{"compound": "orthorhombic RhSi", "space_group": "No. 62", "system": "Iᵢ diffusion, in its equilibrium configuration I kicks out a host Si atom and occupies its site", "method": "DFT-r2SCAN", "remark": "not checked against measurements; the lowest interstitial has a host atom off its site, which may take a high barrier to reach; the small cell strains the interstitial, raising its energy; the small cell strains the saddle, raising its energy; a lower path may have been missed", "migration barrier for diffusion along [010] (without zero-point energy) [eV]": 2.90, "migration barrier for diffusion along [010] (with zero-point energy) [eV]": 2.89}
{"compound": "orthorhombic NiSi", "space_group": "No. 62", "system": "Iᵢ diffusion, in its equilibrium configuration I kicks out a host Si atom and occupies its site", "method": "PBEsol on rescaled r2SCAN geometries", "remark": "not checked against measurements; the lowest interstitial has a host atom off its site, which may take a high barrier to reach; the small cell strains the interstitial, raising its energy; the small cell strains the saddle, raising its energy", "migration barrier for diffusion along [010] (without zero-point energy) [eV]": 2.03, "migration barrier for diffusion along [010] (with zero-point energy from r2SCAN) [eV]": 2.02}